[r2SCAN+rVV10] slab model of the orthorhombic Pca21 Hf0.5Zr0.5O2 (101) surface (free-standing, 8 cation layers), c as the polar axis, Hf layers alternating with Zr layers, 37 Å² surface cell with 1 H⁺ bound to the negative side and 1 NH2⁻ to the positive side (remark: not checked against measurements): mean bond length in cation layer 7 (counted from the polarization's positive face) = 2.134 Å, mean bond length in cation layer 8 (counted from the polarization's positive face) = 2.071 Å
[r2SCAN+rVV10] a free-standing (111) film of 8 cation layers cut from polar orthorhombic (Pca21) ZrO2, polar axis c, with 4 H2O taken up on each face and 1 × (H⁺ taken off on the positive face and H⁺ added on the negative face) per 46 Å² cell (remark: not checked against measurements): mean bond length in cation layer 7 (counted from the polarization's positive face) = 2.147 Å, mean bond length in cation layer 8 (counted from the polarization's positive face) = 2.148 Å
[r2SCAN+rVV10] slab model of the orthorhombic Pca21 HfO2 (101) surface (free-standing, 8 cation layers), polar c axis, 1 O adsorbed as peroxide per 36 Å² cell on each surface (remark: not checked against measurements; it may have no barrier to the lower form; only metastable): mean bond length in cation layer 7 (counted from the polarization's positive face) = 2.100 Å, mean bond length in cation layer 8 (counted from the polarization's positive face) = 2.096 Å
[r2SCAN+rVV10] free-standing (110) film of 14 cation layers cut from zinc blende (F-43m) ZnO, Miller indices referred to a 4.5 × 4.5 × 4.5 Å cell, clean surface (remark: not checked against measurements): mean bond length in cation layer 7 (counted from the surface, mean of both faces) = 1.968 Å